Calculated properties

crystal	space group	case	theory	nearest-neighbour Hf–As distance, charge state 0 [angstrom]	off-center distance of the Hf dopant, charge state 0 [angstrom]
cubic ordered In0.25Al0.75As	P-43m, #215	Hf dopant on an In site, alloy with an ordered atomic arrangement	r²SCAN	2.59	0.01